Simulation summary

Compound & Case & Functional & Remark & Result \\
\hline
CH₃OH* → CH₂OH* + H* on Rh(111) with 1.3 hfac ligands per nm² preadsorbed & 1.57 nm² cell, hfac: hexafluoroacetylacetonate & rev-vdW-DF2 & not checked against measurements & reaction energy E_rxn, non-interacting separate adsorbates 0.04 eV \\
the reaction HCOOH* → HCO* + OH* on Ir(211) precovered with 1.6 hfac per nm² & 1.82 nm² cell, hfac: hexafluoroacetylacetonate & RPBE//rev-vdW-DF2 & not checked against measurements & reaction energy E_rxn, non-interacting separate adsorbates -0.50 eV \\
the reaction Pt(cyclo[CH2CH2CHCHCH2CHCHCH])(CH3)2* → Pt(CH3)2* + cyclo[CH2CH2CHCHCH2CHCHCH]* on Pt(111) & - & r2SCAN+rVV10//rev-vdW-DF2 & this method puts whole depositions too far uphill; an adsorbate's ring lies on the surface, and has nearly left its metal & reaction energy E_rxn, non-interacting separate adsorbates -0.44 eV \\
SiI₃* dissociation into SiI₂* and I* on the Si-terminated C49-TiSi₂(021) surface (a < c < b) & - & r2SCAN+rVV10//rev-vdW-DF2 & not checked against measurements; the surface itself rearranges; an adsorbate has partly split & reaction energy E_rxn, non-interacting separate adsorbates -0.64 eV \\
reaction AlCl* → Al* + Cl* on Al-terminated D023-ZrAl3(110) & - & RPBE//rev-vdW-DF2 & this method puts whole depositions too far uphill & reaction energy E_rxn, non-interacting separate adsorbates -0.24 eV \\
the reaction Al(iPr-amd)(C2H5)2* → Al(iPr-amd)(C2H5)* + C2H5* on Al/Cu-terminated θ-CuAl2(101) & iPr-amd: N,N'-diisopropylacetamidinate & RPBE//rev-vdW-DF2 & this method puts whole depositions too far uphill & reaction energy E_rxn, non-interacting separate adsorbates -0.76 eV \\
the reaction Mo(C6H6)* → Mo(cyclo[CCHCHCHCHCH])* + H* on Si-terminated Mo3Si(110) precovered with 17.7 Si per nm² & 1.35 nm² cell & optB88-vdW//rev-vdW-DF2 & this method puts whole depositions too far uphill; the surface itself rearranges; the layer rearranges into a lower form than its reference; the search may have missed a lower arrangement of the layer & reaction energy E_rxn, non-interacting separate adsorbates 0.05 eV \\
HCOOH* → HCOO* + H* on Mo(321) precovered with 7.2 Cl/nm² & A = 1.11 nm² & r2SCAN+rVV10//rev-vdW-DF2 & not checked against measurements; the layer rearranges into a higher form than its reference, and a lower one may exist & reaction energy E_rxn, non-interacting separate adsorbates -0.79 eV \\
reaction Ni(tmeda)Cl* → NiCl* + tmeda* on Al-terminated Ni2Al3(10-11) & tmeda: tetramethylethylenediamine & rev-vdW-DF2 & this method puts whole depositions too far uphill & reaction energy E_rxn, non-interacting separate adsorbates 0.19 eV \\
bare monoclinic HfO2(-111) & ligand transfer O* + WOF4 → O-WOF3* + F*, which hands F to a top Hf atom (originally bonded to 6 O), 1.31 nm² cell & r2SCAN+rVV10 & not checked against measurements; the ligand ends on another atom & E_rxn at the lowest-energy site found, separated reactants → product -3.22 eV \\
(OH + H)/AlN(10-10) (1 OH per top Al site, 1 H per top N site) & etch step *NH + HI(g) → I (held as an anion, near the surface but with no covalent bond to it) + *NH-H (HI splitting its H-I bond), in-plane cell area of 0.93 nm² & RPBE//r2SCAN+rVV10 & not checked against measurements; other bonds change too; the surface is metastable, as it has a lower form & reaction energy ΔEr (product relative to isolated reactants) -0.18 eV \\
the reaction CH3C(CH3)CH3* → CH3C(CH2)CH3* + H* on Si-terminated tetragonal WSi2(112) precovered with 7.2 N per nm² & 1.24 nm² cell & r2SCAN+rVV10//rev-vdW-DF2 & not checked against measurements; the surface itself rearranges & reaction energy E_rxn, non-interacting separate adsorbates 0.36 eV \\
otherwise H-covered Ge(111) & reaction Cl* + H* → HCl(g) (recombinative desorption) at two neighbouring top atoms (Ge-Cl and Sn-H), 1.25 nm² cell & rev-vdW-DF2//r2SCAN+rVV10 & not checked against measurements & energy of reaction to the separated products 1.53 eV \\
bare cubic TaN(100), distorted & reaction Hf(NMe2)3* → Hf(NMe2)2* + NMe2* (further dissociation; following Hf(NMe2)4 → Hf(NMe2)3* + NMe2*; the grafted Hf is bonded to one N of the surface), surface supercell of 1.54 nm² & RPBE//r2SCAN+rVV10 & not checked against measurements; its electronic state is in doubt; the ideal slab's distortion is peculiar to this cell & E_rxn 0.78 eV; energy of reaction to the product, lowest-energy site found 0.31 eV \\
Br-loss step ScBr₂* → ScBr* + Br* on the ScSi(010) slab (Sc/Si-terminated, bulk cell edges c < a < b) & - & rev-vdW-DF2 & this method puts whole depositions too far uphill & reaction energy E_rxn, non-interacting separate adsorbates 0.72 eV \\
bond scission in SiFI₂* yielding SiFI* + I* on Si-terminated HfSi(210) (axes chosen so that b < c < a) & - & r2SCAN+rVV10//rev-vdW-DF2 & not checked against measurements & reaction energy E_rxn, non-interacting separate adsorbates -0.02 eV \\